DFT results

Within HSE06 + Boltzmann transport with a constant mean free path, Ga2PdY [No. 63] (r²SCAN meta-GGA geometry, axes labelled b, c, a from longest to shortest) (remark: not checked against measurements) is found to have a transverse orbital magnetoresistance Δρ/ρ at Bλ = 100 T nm (averaged over three axes) of 0.74 %, a transverse orbital magnetoresistance Δρ/ρ at Bλ = 1000 T nm (averaged over three axes) of 24 %, an orbital magnetoresistance with field parallel to current (average of three axes, B times mean free path = 100 T nm) of 0.27 % and an orbital magnetoresistance with field parallel to current (average of three axes, B times mean free path = 1000 T nm) of 8.4 %.
ReGe2 [C2/m] (r2SCAN structure, axes b < c < a) was studied in r2SCAN + SOC + Boltzmann transport with a constant mean free path (remark: not checked against measurements), where its transverse orbital magnetoresistance Δρ/ρ at Bλ = 100 T nm (averaged over three axes) equals 1.6 %, its transverse orbital magnetoresistance Δρ/ρ at Bλ = 1000 T nm (averaged over three axes) equals 65 %, its orbital magnetoresistance with field parallel to current (average of three axes, B times mean free path = 100 T nm) equals 0.47 % and its orbital magnetoresistance with field parallel to current (average of three axes, B times mean free path = 1000 T nm) equals 11 %.
Within PBEsol + Boltzmann transport with a constant mean free path, HgPd [No. 198] (r²SCAN geometry) (remark: not checked against measurements) is found to have a transverse orbital magnetoresistance Δρ/ρ at Bλ = 100 T nm (averaged over three axes) of 2.6 %, a transverse orbital magnetoresistance Δρ/ρ at Bλ = 1000 T nm (averaged over three axes) of 64 %, an orbital magnetoresistance with field parallel to current (average of three axes, B times mean free path = 100 T nm) of 1.8 % and an orbital magnetoresistance with field parallel to current (average of three axes, B times mean free path = 1000 T nm) of 40 %.
Within r2SCAN + SOC + Boltzmann transport with a constant mean free path, CoHf2P [No. 11] (r2SCAN-optimized geometry with lattice parameters b < a < c) (remark: not checked against measurements) is found to have a transverse orbital magnetoresistance Δρ/ρ at Bλ = 100 T nm (averaged over three axes) of 0.73 %, a transverse orbital magnetoresistance Δρ/ρ at Bλ = 1000 T nm (averaged over three axes) of 21 %, an orbital magnetoresistance with field parallel to current (average of three axes, B times mean free path = 100 T nm) of 0.32 % and an orbital magnetoresistance with field parallel to current (average of three axes, B times mean free path = 1000 T nm) of 8.9 %.